DFT results

MACE-MPA-0 (machine-learned potential) run on FeNb3 (Fm-3m), lattice fixed to that of Nb3Ru finished: lowest ω_opt(Γ) (< 0 if imaginary) = 172.3 cm⁻¹
DFT (r2SCAN) run on PbGe3 (P-4m2) (remark: metallic, and in good metals electrons carry most of the heat; the lattice part leaves out scattering by electrons, so may be too high) finished: lowest ω_opt(Γ) (< 0 if imaginary) = 48.24 cm⁻¹, orientation-averaged phonon thermal conductivity at room temperature = 16.17 W/mK, κL (⊥ c, 300 K) = 17.33 W/mK, phonon thermal conductivity along the c-axis at room temperature = 13.84 W/mK, mean phonon thermal conductivity κph at room temperature, excluding phonon-isotope scattering = 16.76 W/mK